## tetragonal YCuOSe [P4/nmm]
r2SCAN+SOC results
Seebeck coefficient S (undoped, DOS scattering, 900 K): -947 uV/K

## orthorhombic Rb$_2$TeSe$_2$ [Cmc2$_1$]
HSE06 hybrid DFT results
high-frequency dielectric constant ε$_∞$: 5.73
index of refraction: 2.39
Δn: 0.820
normal-incidence reflectance below the band gap: 0.169
electronic polarisability: 25.2 Å³ per formula unit